## AgSeCl$_{4}$ (space group C2/c, No. 15)
r2SCAN+rVV10 results
effective mass of electrons at an angle of 2° to the normal of the ab plane: 0.37 m_0
electron effective mass in a direction tilted 2 degrees from the a axis: 4.1 m_0
m$_{e}$* along b: 4.2 m_0

## ScZrGe2 (space group Amm2)
r2SCAN results
400–700 nm absorption cross section per volume of a sphere in water in the small-particle limit: 13 μm²/μm³
700–1350 nm absorption cross section per volume of a sphere in water in the small-particle limit: 5.5 μm²/μm³

## Zr$_{4}$CSe$_{5}$ (space group C2/m, No. 12)
r2SCAN results
average atomic basin volume of zirconium from Bader analysis: 13.3 Å^3
average atomic basin volume of carbon from Bader analysis: 17.0 Å^3
average atomic basin volume of selenium from Bader analysis: 29.0 Å^3

## C$_{12}$H$_{34}$Gd$_{2}$N$_{2}$O$_{26}$P$_{4}$ (space group P-1, No. 2)
r2SCAN+rVV10 results
average atomic basin volume of nitrogen from Bader analysis: 8.6 Å^3
average atomic basin volume of hydrogen from Bader analysis: 3.6 Å^3
average atomic basin volume of gadolinium from Bader analysis: 13.9 Å^3
average atomic basin volume of carbon from Bader analysis: 7.5 Å^3
average atomic basin volume of phosphorus from Bader analysis: 3.4 Å^3
average atomic basin volume of oxygen from Bader analysis: 17.3 Å^3